Calculations on gaseous CO(OH)2 (name: carbonic acid) with binary-encounter-Bethe (BEB) theory on Hartree-Fock orbitals with an ωB97M-V threshold (remark: not checked against measurements) yield an electron energy at the peak of the ionization cross section of 102 eV. Calculations on gaseous (COF)2 (name: oxalyl fluoride) with binary-encounter-Bethe (BEB) theory on Hartree-Fock orbitals with an ωB97M-V threshold (remark: not checked against measurements) yield an electron energy at the peak of the ionization cross section of 115 eV. With binary-encounter-Bethe (BEB) theory on Hartree-Fock orbitals with an ωB97M-V threshold, we obtain for gaseous GaF2 (name: gallium difluoride) (remark: not checked against measurements) an electron energy at the peak of the ionization cross section of 114 eV. Calculations on gaseous SnF3Cl (name: chlorotrifluorotin) with binary-encounter-Bethe (BEB) theory on Hartree-Fock orbitals with an ωB97M-V threshold (remark: not checked against measurements) yield an electron energy at the peak of the ionization cross section of 97 eV. Calculations on gaseous i-C3F7CN (name: heptafluoroisobutyronitrile) with binary-encounter-Bethe (BEB) theory on Hartree-Fock orbitals with an ωB97M-V threshold (remark: not checked against measurements) yield an electron energy at the peak of the ionization cross section of 121 eV. Calculations on gaseous (SiF3)2O (name: hexafluorodisiloxane) with binary-encounter-Bethe (BEB) theory on Hartree-Fock orbitals with an ωB97M-V threshold (remark: not checked against measurements) yield an electron energy at the peak of the ionization cross section of 122 eV. Calculations on gaseous triazole (name: 1,2,4-triazole) with binary-encounter-Bethe (BEB) theory on Hartree-Fock orbitals with an ωB97M-V threshold (remark: not checked against measurements) yield an electron energy at the peak of the ionization cross section of 85 eV. Calculations on gaseous CH3OO (name: methylperoxyl radical) with binary-encounter-Bethe (BEB) theory on Hartree-Fock orbitals with an ωB97M-V threshold (remark: not checked against measurements) yield an electron energy at the peak of the ionization cross section of 96 eV. Calculations on gaseous C2F3 (name: trifluorovinyl radical) with binary-encounter-Bethe (BEB) theory on Hartree-Fock orbitals with an ωB97M-V threshold (remark: not checked against measurements) yield an electron energy at the peak of the ionization cross section of 114 eV. With binary-encounter-Bethe (BEB) theory on Hartree-Fock orbitals with an ωB97M-V threshold, we obtain for gaseous SF6 (name: sulfur hexafluoride) (remark: not checked against measurements; its ionization threshold is unsure) an electron energy at the peak of the ionization cross section of 130 eV. Calculations on gaseous AcOMe (name: methyl acetate) with binary-encounter-Bethe (BEB) theory on Hartree-Fock orbitals with an ωB97M-V threshold (remark: not checked against measurements) yield an electron energy at the peak of the ionization cross section of 88 eV. Calculations on gaseous SnS (name: tin monosulfide) with binary-encounter-Bethe (BEB) theory on Hartree-Fock orbitals with an ωB97M-V threshold (remark: not checked against measurements) yield an electron energy at the peak of the ionization cross section of 49 eV. With binary-encounter-Bethe (BEB) theory on Hartree-Fock orbitals with an ωB97M-V threshold, we obtain for gaseous HONO (name: nitrous acid) (remark: not checked against measurements) an electron energy at the peak of the ionization cross section of 104 eV. Calculations on gaseous CH2(SiH3)2 (name: 1,3-disilapropane) with binary-encounter-Bethe (BEB) theory on Hartree-Fock orbitals with an ωB97M-V threshold (remark: not checked against measurements) yield an electron energy at the peak of the ionization cross section of 64 eV. Calculations on gaseous GeF2 (name: difluorogermylene) with binary-encounter-Bethe (BEB) theory on Hartree-Fock orbitals with an ωB97M-V threshold (remark: not checked against measurements) yield an electron energy at the peak of the ionization cross section of 98 eV. With binary-encounter-Bethe (BEB) theory on Hartree-Fock orbitals with an ωB97M-V threshold, we obtain for gaseous CCl4 (name: carbon tetrachloride) (remark: not checked against measurements) an electron energy at the peak of the ionization cross section of 72 eV.